| Crystal | Space group | Method | Reflectivity for light of wavelength 450 nm [%] | Reflectivity for light of wavelength 550 nm [%] | Reflectivity for light of wavelength 633 nm [%] | Reflectivity for light of wavelength 650 nm [%] |
|---|---|---|---|---|---|---|
| Nb6GaSn | Amm2 | DFT-r2SCAN | 51 | 55 | 58 | 59 |
| Sr₂NiIr₃As₄ | #115 | DFT-r2SCAN | 41 | 43 | 51 | 53 |